* AgBC4N4 (P-43m, No. 215), +1.6% uniaxial strain along [001], other dimensions held: hybrid DFT (HSE06) theoretical minimum vertical band gap 6.202 eV, E_strain 0.315 meV atom⁻¹, σ_uniaxial (tensile > 0) 0.542 GPa